Computed values

Q: What does PET-MAD give for a (101̄1)-oriented surface of YSc₂ in P6/mmm?
A: The MLIP molecular adsorption energy of CH₄ (MLIP-relaxed structures) is -0.20 eV.